Computed values

TiSiO4 (titanium orthosilicate) in C2, No. 5 was studied in optB88-vdW (remark: doubtful: it includes the strain energy of another functional's geometry), where its enthalpy of formation equals -3.1 eV/atom.

Within optB88-vdW, Si5C in I-4m2 (-2% uniaxial strain along [001]) is found to have a density of states N(E) averaged over approximately E_F ± 0.2 eV of 0.024 states/eV per atom, an E(ε) − E(0) of 3.447 meV/atom and a uniaxial stress (+ tensile, − compressive) of -3.269 GPa.

Within PBE+U, Ba5Mn3O10 in I4/mmm, No. 139 is found to have a maximum site-projected spin moment of 4.140 Bohr magnetons.

Within revPBE+D3(BJ), Hg2AsCl in R3m, No. 160 is found to have an enthalpy of formation of -0.1 eV/atom.

Within LDA, 3R-molybdenum disulphide is found to have a theoretical direct band gap of 1.821 eV.

Within PBE, gray antimony (Sb) (+2% biaxial strain parallel to (0001), zero out-of-plane strain) is found to have an E(ε) − E(0) of 8.474 meV/atom and a ⟨σ_∥⟩ (tension positive) of 2.091 GPa.

Within PBEsol, ScInSi2O7 in C2, No. 5 ((010) in-plane biaxial strain of -1%) is found to have a conduction-band effective mass of 0.53 m_e.

Mg6S5Te in P3m1, No. 156 was studied in PBE, where its theoretical energy band gap equals 1.3 eV.

Within PBE, In3Cu5O4 in C2/m, No. 12 is found to have an enthalpy of formation of -0.4 eV/atom.

Within PBE, ordered CoNiGe0.5Si1.5 in Pm, No. 6 ((001) in-plane biaxial strain of +0.8%) is found to have a theoretical energy band gap of 0.0 eV.

AlSbO4 in P3121 (+1.5% biaxial strain in the (0001) plane) was studied in PBE+D3, where its cell volume per atom equals 15 A^3/atom.

BN (boron nitride) in Fmm2, No. 42 (uniaxial [010] strain of -3%) was studied in r²SCAN+rVV10, where its conduction-band effective mass equals 0.44 m_e.

ordered Cd0.5Zn0.5Sn2O5 in Amm2, No. 38 was studied in PBEsol, where its enthalpy of formation equals -1.6 eV/atom.

Within MACE-MPA-0 (machine-learned potential), Sr3Ru2SnO9 in Cmmm, No. 65 ((001) in-plane biaxial strain of -1.5%) is found to have a cell volume per atom of 13 A^3/atom.

FeNiN in P4/mmm, No. 123 ((001) in-plane biaxial strain of +1.5%) was studied in PBE, where its net spin moment equals 0.8 μB per atom.

Within TPSS, Nb2W3C2N3 in Pm, No. 6 ((010) in-plane biaxial strain of +2%) is found to have a density of states N(E) averaged over approximately E_F ± 0.2 eV of 0.165 states/eV per atom.